Calculated properties

HISS run on 4H-SiC (P6_3mc, No. 186), Hg_Si center, Si(h) site, total magnetization 2 μ_B (q = 0) and 1 μ_B (q = -1) (remark: such values missed their lab check) finished: free-to-bound emission linewidth at 0 K (electron capture in charge state 0) = 0.34 eV, emission bandwidth at 0 K for hole capture by a center of charge -1 = 0.31 eV
TASK on r2SCAN geometries run on C-substituted InP (F-43m, 3.12% C occupancy on the P site, 6.1×10²⁰ cm⁻³), neutral dopants in a periodic supercell, lattice constants fixed at the undoped r2SCAN+rVV10 values, without SOC (remark: not checked against measurements) finished: v_doped/v_undoped (band velocity at the Fermi surface, supercell folding corrected) = 0.98, Bloch character of the unfolded band at the Fermi energy = 98 %, proportion of the band's wavefunction weight on C sites at E = EF = 3.0 %, projection of the pristine host band onto the atom the dopant replaces, at the Fermi surface = 2.3 %
transition-state theory on r2SCAN+rVV10 run on glassy Al2O3, reaction Al-O + H2S → Al-SH + H-O of one molecule with one Al-O bond, at a typical 1.82 Å bond making Al–O–Al angles of 118° and 132°, target Al bonded to 5 O, leaving O to 3 Al (remark: not checked against measurements; a learned potential made the glass; other bonds change too; may be several orders of magnitude too high; the search is unsure in glasses with a metal; the attacked bond doesn't fully break; no tunnelling or back reaction) finished: log10 of the rate constant in s⁻¹ from the pre-reaction complex at 25 °C = 11.5
LAK run on Heusler LiPd2Ge (Fm-3m), r2SCAN structure (remark: the lattice has imaginary phonons at 295 K in one or more functionals) finished: average Fermi velocity = 8.64 ×10⁵ m/s
a collision-limit estimate on r2SCAN-D4//PBE0-D3(BJ) run on gas-phase reaction Zr(tBu)(NMe2)3 → Zr(NMe2)3 + tBu (remark: not checked against measurements) finished: log10 k∞ (s⁻¹), upper bound, 200 °C = -4.7, log10 k∞ (s⁻¹), upper bound, 300 °C = -0.4, log10 k∞ (s⁻¹), upper bound, 400 °C = 2.7
DFT-r2SCAN run on low-density a-InGaZnO4 model with ρ = 5.24 g·cm⁻³, Zn atom (bonded to 4 O at 1.98 to 2.09 Å), quenched structure 2, no defects (remark: such values missed their lab check; a learned potential made the glass) finished: QCC C_Q for Zn-67 = 18.4 MHz, η (EFG) = 0.28
LDA on rescaled PBEsol geometries run on Cu (Fm-3m, No. 225), type-B ledge (close-packed, with a triangular microfacet as its riser) on the (111)-oriented surface, non-reconstructed (775) vicinal slab, 1 ML step height, 13.8 Å terrace width (remark: the same calculation in r2SCAN+rVV10 missed its lab check) finished: formation energy per step-edge period = 318 meV, E_step per unit length = 127.6 meV/Å
LAK + Boltzmann transport with a constant mean free path run on CaPtSn (Pnma, No. 62), r2SCAN-optimized geometry with lattice parameters b < a < c (remark: not checked against measurements) finished: orbital magnetoresistance with the field perpendicular to the current (three-axis average, field × mean free path = 100 T nm) = 1.9 %, orbital magnetoresistance with the field perpendicular to the current (three-axis average, field × mean free path = 1000 T nm) = 37 %, orbital LMR at B × MFP = 100 T nm (mean of three axes) = 0.94 %, orbital LMR at B × MFP = 1000 T nm (mean of three axes) = 16 %